Formula  System  Method  Remark  Shortest Ga-Cu distance from the solute [Å]  Shortest Ga-Ru distance from the solute [Å]  Bader charge of the Ga solute [e]  Voronoi volume of the Ga solute [Å³]
Ga solute at the CSL-matched Cu(111)‖Ru(0001) interface  energetically preferred site, coverage of one solute per 0.72 nm², surface cells matched 13:12, misorientation 16.1°, Ru in-plane strains -2.7% and -2.7%  DFT (r2SCAN)  an idealized interface, with no sites tried inside the Ru  2.43  2.54  0.31  12.4